First-principles data

When H_O in low-density a-InGaZnO4 (5.53 g/cm³) (site mean) is calculated with DD-PBE0 + transition-state theory with r²SCAN prefactors (remark: a learned potential made the glass; not checked against measurements), the log10(rate/s⁻¹) at T = 100 °C, metal-bound H hopping to another metal by the lowest-barrier path, charge +1 is -6.3, the log10(rate/s⁻¹) at T = 250 °C, metal-bound H hopping to another metal by the lowest-barrier path, charge +1 is -0.6 and the log10(rate/s⁻¹) at T = 400 °C, metal-bound H hopping to another metal by the lowest-barrier path, charge +1 is 2.6.
We ran HSE06 (relaxed in HSE06) + transition-state theory with r²SCAN prefactors on two H sitting in one O vacancy of amorphous Ga-Zn oxide having Ga:Zn = 1:5 (site mean) (remark: a learned potential made the glass; not checked against measurements) and found that its log10 of the rate per second for two H on metal sites converting to one H on metal and a hydroxyl, lowest-barrier path, charge 0, at 100 °C is -11.5, its log10 of the rate per second for two H on metal sites converting to one H on metal and a hydroxyl, lowest-barrier path, charge 0, at 250 °C is -4.5 and its log10 of the rate per second for two H on metal sites converting to one H on metal and a hydroxyl, lowest-barrier path, charge 0, at 400 °C is -0.5.
When interstitial H2 in amorphous In-Ga-O (In:Ga = 1:2) (void-adjacent site average) is calculated with DD-PBE0 + transition-state theory with r²SCAN prefactors (remark: a learned potential made the glass; not checked against measurements), the log10 of the lowest-barrier hop rate per second, H2 → H on metal + hydroxyl, charge 0, 100 °C is 3.2, the log10 of the lowest-barrier hop rate per second, H2 → H on metal + hydroxyl, charge 0, 250 °C is 5.8 and the log10 of the lowest-barrier hop rate per second, H2 → H on metal + hydroxyl, charge 0, 400 °C is 7.2.
We ran HSE06 (relaxed in HSE06) + transition-state theory with r²SCAN prefactors on interstitial H in amorphous In-Ga-Zn oxide (In:Ga:Zn = 1:2:1) (mean over sites) (remark: a learned potential made the glass; not checked against measurements; only 14 of 32 sites gave a value; in r2SCAN it would probably ionise first at some sites; a larger cell would probably lower r2SCAN's barrier at some sites) and found that its lg(k/s⁻¹) at 100 °C of the lowest-barrier reaction turning metal-bound H into hydroxyl, q = -1 is -1.8, its lg(k/s⁻¹) at 250 °C of the lowest-barrier reaction turning metal-bound H into hydroxyl, q = -1 is 2.5 and its lg(k/s⁻¹) at 400 °C of the lowest-barrier reaction turning metal-bound H into hydroxyl, q = -1 is 4.9.